Simulation summary

r²SCAN run on YPt8 in I4/mmm finished: mean atomic volume = 16.1 Å³ per atom
r2SCAN+rVV10 run on Ca2Mg(CN2)3 in R-3c finished: calculated E_gap = 4.03 eV
r2SCAN+rVV10 run on K2BiTeS in P-1, neutral Bi vacancy, Bi-rich finished: energy of formation = 1.41 eV
r²SCAN run on ScCo2B2 in I4/mmm finished: mean atomic volume = 10.1 Å³ per atom